First-principles data

1. TbReCo (Imma): r2SCAN meta-GGA spin-phonon shift at the Brillouin zone centre 12 cm-1, lowest Γ-point optical phonon frequency across both magnetic orders 74 cm-1